DFT-r2SCAN run on AgZn₂BS₄ [I4̄] finished: density = 4.35 g/cm³, energy above competing phases = 66 meV/atom
r2SCAN+rVV10 run on ordered Sr₀.₅Ca₀.₅O [I4₁/amd] finished: magnetic moment = 0.00 μB per atom
DFT-r2SCAN run on CaCu₃Co₄O₁₂ [Im3̄] finished: largest atomic moment = 0.16 μB, magnetisation = 0.07 T, size of the spin polarisation at Fermi level = 97 %, lead of parallel spins over the best other order = 8 meV per magnetic atom
r2SCAN+rVV10 run on CsAgHgTe₂ [Pnma], spin-restricted finished: formation energy = -0.57 eV per atom
DFT-r2SCAN run on YPt₄Al₄ [P4/nmm] finished: density = 10.86 g/cm³, cohesive energy = 5.70 eV/atom, states at Fermi level = 0.488 per eV per atom
r2SCAN+rVV10 run on Cs2Be2PtSe4 [Cmc21] finished: volume = 25.6 Å³ per atom
DFT-HSE06 run on Na₂GeN₂ [I4̄2d] finished: formation energy = -0.09 eV per atom
r2SCAN+rVV10 run on ordered ThI₀.₅Cl₃.₅ [C2] finished: formation energy = -2.39 eV per atom